Calculated properties

Crystal	Case	Method	Remark	C_Q (e²qQ/h) of ²H [MHz]	Electric field gradient asymmetry parameter
amorphous ternary oxide containing gallium and zinc in a mole ratio of 5 to 1	H atom (of a hydroxyl; nearest O at 1.032 and 1.47 Å; its O has Ga at 1.90 Å (which has 4 O), Zn at 1.97 Å (4 O)) at interstitial H (charge +1; as a hydroxyl; nearest metals Ga at 2.3 Å, Zn at 2.3 Å, Ga at 2.7 Å, Ga at 3.0 Å and Ga at 3.6 Å)	HSE06 on r2SCAN geometries	such values missed their lab check, which had only other elements; a learned potential made the glass	0.130	0.18
a-InGaZnO (In:Ga:Zn = 3:1:2)	H atom (of a hydroxyl; nearest O at 1.007 and 1.66 Å; its O has Ga at 1.92 Å (which has 4 O), Zn at 2.21 Å (3 O), In at 2.23 Å (6 O)) at interstitial H (charge -1; as a hydroxyl; nearest metals Ga at 2.3 Å, Zn at 2.6 Å, In at 2.7 Å, Ga at 2.8 Å and In at 2.8 Å)	r²SCAN	such values missed their lab check, which had only other elements; a learned potential made the glass; it may ionize in a larger cell; metals trap two of the electrons, and in HSE06 such forms are almost never as stable as charge +1	0.179	0.05
amorphous In-Ga oxide (In:Ga = 1:5)	H atom (neighbours Ga at 1.82 Å (which has 4 O), Ga at 1.84 Å (2 O); nearest O at 2.50 and 2.68 Å) at an O vacancy holding one H (charge -1; as H on metal; the missing O was bonded to 3 Ga; nearest metals Ga at 1.9 Å, Ga at 2.1 Å, Ga at 2.2 Å, Ga at 3.2 Å and Ga at 3.3 Å)	LAK on r2SCAN geometries	such values missed their lab check, which had only other elements; a learned potential made the glass; metals trap two of the electrons, and in HSE06 such forms are almost never as stable as charge +1	0.043	0.44
a-InGaZnO (In:Ga:Zn = 5:1:6)	H atom (neighbours Ga at 1.57 Å (which has 3 O), Zn at 1.72 Å (3 O); nearest O at 2.48 and 2.59 Å) at an O vacancy with one H 3.2 Å away (charge -1; as H on metal; the missing O was bonded to 1 In, 1 Ga and 1 Zn; the metals nearest to the vacant site are In at 1.7 Å, In at 2.0 Å, In at 2.3 Å, Zn at 2.3 Å and Zn at 3.7 Å)	LAK on r2SCAN geometries	such values missed their lab check, which had only other elements; a learned potential made the glass; the structure isn't a minimum in HSE06; metals trap two of the electrons, and in HSE06 such forms are almost never as stable as charge +1	0.098	0.15
amorphous In-Ga-Zn oxide (In:Ga:Zn = 10:1:1)	H atom (neighbours Zn at 1.65 Å (which has 3 O), In at 1.99 Å (5 O); nearest O at 2.65 and 2.68 Å) at an O vacancy holding one H (charge -1; as H on metal; the missing O was bonded to 3 In and 1 Zn; nearest metals In at 2.1 Å, In at 2.1 Å, Zn at 2.2 Å, In at 2.6 Å and Zn at 3.7 Å)	r²SCAN	such values missed their lab check, which had only other elements; a learned potential made the glass; it may ionize in a larger cell; metals trap two of the electrons, and in HSE06 such forms are almost never as stable as charge +1	0.058	0.40
amorphous ternary oxide containing indium and gallium in a mole ratio of 1 to 2	H atom (neighbours Ga at 1.65 Å (which has 3 O), Ga at 1.69 Å (3 O); nearest O at 2.50 and 2.61 Å) at an O vacancy holding two H (charge +2; as one H on metal and a hydroxyl; the missing O was bonded to 2 Ga; nearest metals Ga at 1.8 Å, Ga at 2.0 Å, Ga at 2.7 Å, In at 3.3 Å and In at 3.5 Å)	r²SCAN	such values missed their lab check, which had only other elements; a learned potential made the glass	0.092	0.24
amorphous form of In₂O₃	H atom (neighbours In at 1.76 Å (which has 4 O); nearest O at 2.52 and 2.60 Å) at an O vacancy with one H 2.1 Å away (charge -1; as H on metal; the missing O was bonded to 3 In; the metals nearest to the vacant site are In at 1.6 Å, In at 1.8 Å, In at 2.1 Å, In at 3.6 Å and In at 3.8 Å)	LAK on r2SCAN geometries	such values missed their lab check, which had only other elements; a learned potential made the glass; it may ionize in a larger cell; metals trap two of the electrons, and in HSE06 such forms are almost never as stable as charge +1	0.052	0.16
amorphous Ga-Zn oxide (Ga:Zn = 2:1)	H atom (neighbours Ga at 1.60 Å (which has 4 O), Zn at 1.82 Å (5 O); nearest O at 2.41 and 2.47 Å) at interstitial H (charge -1; as H on metal; nearest metals Ga at 1.6 Å, Zn at 1.8 Å, Ga at 2.9 Å, Ga at 3.2 Å and Zn at 3.2 Å)	HSE06 on r2SCAN geometries	such values missed their lab check, which had only other elements; a learned potential made the glass; usually not the lowest form at this charge	0.078	0.20
a-InGaZnO (In:Ga:Zn = 1:1:2)	H atom (of a hydroxyl; nearest O at 1.001 and 1.67 Å; its O has Zn at 1.90 Å (which has 4 O), Zn at 2.03 Å (4 O), Zn at 2.19 Å (4 O)) at interstitial H (charge -1; as a hydroxyl; nearest metals Zn at 2.4 Å, Zn at 2.5 Å, Zn at 2.6 Å, Zn at 2.7 Å and In at 2.8 Å)	LAK on r2SCAN geometries	such values missed their lab check, which had only other elements; a learned potential made the glass; it may ionize in a larger cell; metals trap two of the electrons, and in HSE06 such forms are almost never as stable as charge +1	0.188	0.09
a-InGaZnO (In:Ga:Zn = 3:2:1)	H atom (neighbours Zn at 1.67 Å (which has 3 O), In at 2.02 Å (5 O); nearest O at 2.49 and 2.65 Å) at an O vacancy with one H 2.4 Å away (charge -1; as H on metal; the missing O was bonded to 1 In, 1 Ga and 2 Zn; the metals nearest to the vacant site are In at 1.7 Å, In at 1.9 Å, Ga at 2.5 Å, In at 2.5 Å and In at 3.4 Å)	r²SCAN	such values missed their lab check, which had only other elements; a learned potential made the glass; it may ionize in a larger cell; metals trap two of the electrons, and in HSE06 such forms are almost never as stable as charge +1	0.052	0.30
amorphous ternary oxide containing indium and zinc in a mole ratio of 1 to 5	H atom (of a hydroxyl; nearest O at 0.969 and 2.07 Å; its O has Zn at 1.97 Å (which has 5 O), Zn at 2.05 Å (5 O), Zn at 2.09 Å (5 O)) at interstitial H (charge +1; as a hydroxyl; nearest metals Zn at 2.4 Å, Zn at 2.5 Å, Zn at 2.5 Å, Zn at 2.6 Å and Zn at 2.6 Å)	LAK on r2SCAN geometries	such values missed their lab check, which had only other elements; a learned potential made the glass; includes a lasting rearrangement of the glass	0.280	0.03
amorphous ternary oxide containing gallium and zinc in a mole ratio of 1 to 2	H atom (of a hydroxyl; nearest O at 0.968 and 2.51 Å; its O has Zn at 2.05 Å (which has 4 O), Ga at 2.19 Å (5 O), Zn at 2.19 Å (5 O)) at interstitial H (charge -1; as a hydroxyl; nearest metals Zn at 2.5 Å, Zn at 2.6 Å, Ga at 2.7 Å, Zn at 2.7 Å and Ga at 2.7 Å)	r²SCAN	such values missed their lab check, which had only other elements; a learned potential made the glass; metals trap two of the electrons, and in HSE06 such forms are almost never as stable as charge +1; includes a lasting rearrangement of the glass	0.297	0.04
a-InGaZnO (In:Ga:Zn = 2:1:3)	H atom (neighbours Zn at 1.61 Å (which has 4 O), Zn at 1.96 Å (4 O), In at 2.43 Å (3 O); nearest O at 2.45 and 2.70 Å) at an O vacancy holding one H (charge -1; as H on metal; the missing O was bonded to 2 In, 1 Ga and 1 Zn; nearest metals In at 1.8 Å, In at 2.2 Å, Ga at 2.4 Å, Zn at 2.8 Å and Zn at 3.4 Å)	LAK on r2SCAN geometries	such values missed their lab check, which had only other elements; a learned potential made the glass; it may ionize in a larger cell; metals trap two of the electrons, and in HSE06 such forms are almost never as stable as charge +1; includes a lasting rearrangement of the glass	0.053	0.32
amorphous In-Ga-Zn oxide (In:Ga:Zn = 3:1:1)	H atom (of a hydroxyl; nearest O at 1.004 and 1.55 Å; its O has Ga at 1.93 Å (which has 3 O), In at 2.27 Å (6 O), Zn at 2.28 Å (5 O)) at interstitial H (charge -1; as a hydroxyl; nearest metals Zn at 2.5 Å, In at 2.6 Å, In at 2.6 Å, Ga at 2.6 Å and In at 2.9 Å)	r²SCAN	such values missed their lab check, which had only other elements; a learned potential made the glass; metals trap two of the electrons, and in HSE06 such forms are almost never as stable as charge +1; includes a lasting rearrangement of the glass	0.179	0.04
amorphous In-Ga-Zn oxide (In:Ga:Zn = 1:4:1)	H atom (neighbours Ga at 1.73 Å (which has 4 O), In at 2.04 Å (5 O); nearest O at 2.60 and 2.83 Å) at an O vacancy holding two H (charge +2; as one H on metal and a hydroxyl; the missing O was bonded to 1 In, 1 Ga and 1 Zn; nearest metals Ga at 2.0 Å, In at 2.2 Å, Zn at 2.2 Å, Ga at 3.2 Å and Ga at 3.8 Å)	LAK on r2SCAN geometries	such values missed their lab check, which had only other elements; a learned potential made the glass	0.056	0.24
amorphous ternary oxide containing gallium and zinc in a mole ratio of 1 to 1	H atom (neighbours Zn at 1.67 Å (which has 4 O), Zn at 1.68 Å (3 O); nearest O at 2.90 and 2.95 Å) at an O vacancy holding one H (charge +1; as H on metal; the missing O was bonded to 1 Ga and 2 Zn; nearest metals Zn at 1.7 Å, Zn at 2.0 Å, Ga at 2.9 Å, Ga at 3.0 Å and Ga at 3.4 Å)	LAK on r2SCAN geometries	such values missed their lab check, which had only other elements; a learned potential made the glass	0.066	0.38
amorphous ternary oxide containing indium and gallium in a mole ratio of 2 to 1	H atom (neighbours Ga at 1.57 Å (which has 3 O), In at 2.19 Å (5 O), In at 2.32 Å (5 O); nearest O at 2.40 and 2.58 Å) at an O vacancy holding one H (charge +1; as H on metal; the missing O was bonded to 2 In and 2 Ga; nearest metals In at 1.9 Å, Ga at 2.0 Å, In at 2.1 Å, Ga at 2.9 Å and Ga at 3.6 Å)	HSE06 on r2SCAN geometries	such values missed their lab check, which had only other elements; a learned potential made the glass; includes a lasting rearrangement of the glass	0.073	0.34
a-InGaZnO (In:Ga:Zn = 1:3:2)	H atom (neighbours In at 1.88 Å (which has 5 O), In at 1.95 Å (4 O); nearest O at 2.84 and 2.85 Å) at an O vacancy holding one H (charge +1; as H on metal; the missing O was bonded to 2 In and 1 Ga; nearest metals In at 1.9 Å, In at 2.1 Å, Ga at 2.8 Å, Zn at 3.3 Å and Ga at 3.4 Å)	LAK on r2SCAN geometries	such values missed their lab check, which had only other elements; a learned potential made the glass	0.067	0.15
amorphous ternary oxide containing indium and zinc in a mole ratio of 2 to 1	H atom (of a hydroxyl; nearest O at 0.976 and 2.01 Å; its O has Zn at 1.98 Å (which has 5 O), Zn at 2.19 Å (5 O), In at 2.28 Å (4 O)) at interstitial H (charge -1; as a hydroxyl; nearest metals Zn at 2.5 Å, Zn at 2.7 Å, In at 2.7 Å, In at 3.0 Å and In at 3.0 Å)	HSE06 on r2SCAN geometries	such values missed their lab check, which had only other elements; a learned potential made the glass; the structure isn't a minimum in HSE06; it may ionize in a larger cell; metals trap two of the electrons, and in HSE06 such forms are almost never as stable as charge +1; includes a lasting rearrangement of the glass	0.261	0.01
amorphous ternary oxide containing indium and gallium in a mole ratio of 1 to 1	H atom (neighbours Ga at 1.64 Å (which has 3 O), In at 1.85 Å (3 O); nearest O at 2.69 and 2.73 Å) at an O vacancy holding one H (charge -1; as H on metal; the missing O was bonded to 1 In and 2 Ga; nearest metals Ga at 1.7 Å, In at 2.0 Å, Ga at 3.0 Å, Ga at 3.5 Å and Ga at 3.5 Å)	r²SCAN	such values missed their lab check, which had only other elements; a learned potential made the glass; it may ionize in a larger cell; metals trap two of the electrons, and in HSE06 such forms are almost never as stable as charge +1; includes a lasting rearrangement of the glass	0.085	0.25
amorphous ternary oxide containing gallium and zinc in a mole ratio of 1 to 5	H atom (of a hydroxyl; nearest O at 0.975 and 2.38 Å; its O has Zn at 2.00 Å (which has 4 O), Zn at 2.01 Å (4 O), Zn at 2.04 Å (4 O)) at interstitial H (charge -1; as a hydroxyl; nearest metals Zn at 2.2 Å, Zn at 2.4 Å, Zn at 2.4 Å, Zn at 2.4 Å and Zn at 2.8 Å)	HSE06 on r2SCAN geometries	such values missed their lab check, which had only other elements; a learned potential made the glass; it may ionize in a larger cell; metals trap two of the electrons, and in HSE06 such forms are almost never as stable as charge +1; includes a lasting rearrangement of the glass	0.273	0.04
amorphous form of InGaZnO₄	H atom (neighbours Ga at 1.62 Å (which has 5 O), In at 1.81 Å (4 O); nearest O at 2.25 and 2.32 Å) at an O vacancy with one H 3.5 Å away (charge -1; as H on metal; the missing O was bonded to 3 In and 1 Ga; the metals nearest to the vacant site are In at 1.6 Å, In at 1.8 Å, In at 2.2 Å, Zn at 3.5 Å and Ga at 3.6 Å)	LAK on r2SCAN geometries	such values missed their lab check, which had only other elements; a learned potential made the glass; metals trap two of the electrons, and in HSE06 such forms are almost never as stable as charge +1	0.105	0.15
a-InGaZnO (In:Ga:Zn = 1:3:6)	H atom (neighbours Zn at 1.75 Å (which has 3 O), In at 1.91 Å (5 O); nearest O at 2.40 and 2.52 Å) at an O vacancy holding two H (charge 0; as two H on metals; the missing O was bonded to 1 Ga and 3 Zn; nearest metals Ga at 1.6 Å, Zn at 2.1 Å, Zn at 2.2 Å, Zn at 2.7 Å and Zn at 3.4 Å)	LAK on r2SCAN geometries	such values missed their lab check, which had only other elements; a learned potential made the glass; the sign means little, as η is near 1	-0.033	1